1. rutile TiO2 [P42/mnm], +0.5% biaxial strain in the (001) plane: Buckingham (force field) lowest zone-center optical phonon frequency (negative if imaginary) 152.1 cm⁻¹